Simulation summary

UTa2O7 (Imma); r2SCAN+U (remark: the crystal is unstable); decomposition energy per O2 released: 5.74 eV per molecule
orthorhombic Ge1 O4 Ti1 (Cmcm); DFT (r2SCAN) (remark: the crystal is unstable); decomposition energy per O2 released: 4.63 eV per molecule
monoclinic Hg1 Nd2 O4 (C2/m); DFT (r2SCAN); decomposition energy per O2 released: 2.60 eV per molecule; first-stage gravimetric O2 release capacity: 2.9 %
Gd2MgIrO6 (P21/c); DFT (r2SCAN) (remark: the crystal is unstable); decomposition energy per O2 released: 2.92 eV per molecule
monoclinic Li3 Ni2 O6 Sb1 (C2/m), species: O2; r2SCAN+U; decomposition energy per O2 released: 5.27 eV per molecule; first-stage gravimetric O2 release capacity: 9.0 %
triclinic Cr1 O5 Ti2 (P-1); r2SCAN+U; decomposition energy per O2 released: 7.93 eV per molecule; first-stage gravimetric O2 release capacity: 11.7 %